DFT results

At the r2SCAN+rVV10 level, CsLiReCl6 (space group P312) shows a hole mass (in the ab plane) of 5.8 m_e. According to r2SCAN, LiCdPuO5 (space group C2/c, monoclinic) has a hole mass (along b) of 2.1 m_e, a hole mass (at 4° from c) of 4.1 m_e and a hole mass (at 4° from the normal to the bc plane) of 21 m_e. At the r2SCAN+U level, LaMn2AmO6 (space group Pmc2_1, orthorhombic) shows a hole mass (along c) of 17 m_e, a hole mass (along b) of 32 m_e and a hole mass (along a) of 32 m_e. According to r2SCAN, K2Na3H5 (space group C2/m, monoclinic) has a hole mass (along c) of 1.6 m_e, a hole mass (along b) of 2.5 m_e and a hole mass (normal to the bc plane) of 36 m_e. At the r2SCAN level, Ba5Hf2N6 (space group P-1, triclinic) shows a hole mass (at 12° from [11−1]) of 3.4 m_e, a hole mass (at 10° from the normal to the bc plane) of 4.4 m_e and a hole mass (at 9° from [011]) of 10 m_e. According to r2SCAN+rVV10, Pb3Po2I2 (space group C2/m, monoclinic) has a hole mass (along b) of 0.096 m_e, a hole mass (at 11° from a) of 0.20 m_e and a hole mass (at 11° from the normal to the ab plane) of 3.1 m_e. According to r2SCAN, ZnMnS2 (space group P3m1, trigonal) has a hole mass (in the ab plane) of 4.2 m_e and a hole mass (along c) of 2.2 m_e. According to r2SCAN, Fr2SrNb2O7 (space group C2/m, monoclinic) has a hole mass (along a) of 2.1 m_e and a hole mass (along b) of 2.1 m_e. According to r2SCAN+rVV10, AgPS4 (space group P-1, triclinic) has a hole mass (at 6° from [1−11]) of 1.3 m_e, a hole mass (at 3° from [011]) of 1.7 m_e and a hole mass (at 25° from a) of 2.4 m_e. At the r2SCAN level, AlPO4 (space group P-1, triclinic) shows a hole mass (at 2° from a) of 5.9 m_e, a hole mass (at 18° from b) of 27 m_e and a hole mass (at 17° from the normal to the ab plane) of 49 m_e. At the r2SCAN level, Ba3Mo2O9 (space group R-3c, rhombohedral) shows a hole mass (in the ab plane) of 8.2 m_e and a hole mass (along c) of 4.9 m_e. According to r2SCAN+rVV10, La3AlVSe7 (space group P6_3, hexagonal) has a hole mass (in the ab plane) of 9.1 m_e and a hole mass (along c) of 1.3 m_e. At the r2SCAN+U level, NbVO4 (space group P2/c, monoclinic) shows a hole mass (at 9° from c) of 4.5 m_e, a hole mass (along b) of 7.2 m_e and a hole mass (at 9° from the normal to the bc plane) of 11 m_e. According to r2SCAN, LiBaSF (space group P4/nmm) has a hole mass (in the ab plane) of 1.1 m_e. According to r2SCAN+rVV10, CdNpCl6 (space group C2/m, monoclinic) has a hole mass (at 2° from c) of 12 m_e and a hole mass (along b) of 24 m_e. At the r2SCAN level, Ag2Sc2HfS6 (space group P-31m, trigonal) shows a hole mass (in the ab plane) of 0.76 m_e and a hole mass (along c) of 0.40 m_e. At the r2SCAN+rVV10 level, Ca(PF6)2 (space group P-4m2) shows a hole mass (in the ab plane) of 8.4 m_e and a hole mass (along c) of 3.8 m_e. According to r2SCAN+rVV10, K4MnAs2S8 (space group P2/c, monoclinic) has a hole mass (at 24° from the normal to the bc plane) of 23 m_e. According to r2SCAN+rVV10, C3H12CuN2O9S (space group P-1) has a hole mass (along c) of 9.0 m_e. According to r2SCAN, Na4ThMo4O16 (space group I4_1/a, tetragonal) has a hole mass (in the ab plane) of 12 m_e and a hole mass (along c) of 11 m_e. At the r2SCAN+rVV10 level, ZrSnSe4 (space group Cmc2_1, orthorhombic) shows a hole mass (along c) of 0.23 m_e, a hole mass (along b) of 0.96 m_e and a hole mass (along a) of 1.3 m_e. At the r2SCAN+rVV10 level, C11H12O2 (space group P-1) shows a hole mass (at 9° from the normal to the ab plane) of 2.5 m_e, a hole mass (at 6° from [110]) of 4.0 m_e and a hole mass (at 8° from [1−10]) of 9.3 m_e. According to r2SCAN, Pb2OClF (space group Cmme, orthorhombic) has a hole mass (along a) of 1.6 m_e, a hole mass (along b) of 2.2 m_e and a hole mass (along c) of 3.0 m_e. At the r2SCAN+rVV10 level, C19H16ClNO3 (space group P21) shows a hole mass (along b) of 14 m_e and a hole mass (at 13° from [101]) of 42 m_e. According to r2SCAN+rVV10, K2PbThS4 (space group P2/m) has a hole mass (at 9° from the normal to the bc plane) of 0.40 m_e, a hole mass (along b) of 1.1 m_e and a hole mass (at 9° from c) of 2.5 m_e. At the r2SCAN+rVV10 level, Fr3Cu3Sb2 (space group R-3m, rhombohedral) shows a hole mass (in the ab plane) of 1.1 m_e and a hole mass (along c) of 0.71 m_e. According to r2SCAN+rVV10, Rb2MgBr4 (space group I4/mmm) has a hole mass (in the ab plane) of 3.3 m_e and a hole mass (along c) of 2.3 m_e. According to r2SCAN, KNa3Au2As2 (space group Pm, monoclinic) has a hole mass (along b) of 0.48 m_e, a hole mass (at 5° from c) of 1.1 m_e and a hole mass (at 5° from the normal to the bc plane) of 2.1 m_e. At the r2SCAN+rVV10 level, Ga2AmSe4 (space group Cccm) shows a hole mass (along b) of 36 m_e, a hole mass (along a) of 38 m_e and a hole mass (along c) of 42 m_e. At the r2SCAN level, K2SrNp2O7 (space group I4/mmm, tetragonal) shows a hole mass (in the ab plane) of 1.9 m_e. According to r2SCAN+U, SrFe2(SeO3)4 (space group P2/m) has a hole mass (at 11° from a) of 5.4 m_e, a hole mass (along b) of 10 m_e and a hole mass (at 11° from the normal to the ab plane) of 14 m_e. At the r2SCAN level, HgZnS2 (space group Pmn2_1, orthorhombic) shows a hole mass (along a) of 0.24 m_e, a hole mass (along c) of 1.9 m_e and a hole mass (along b) of 1.9 m_e.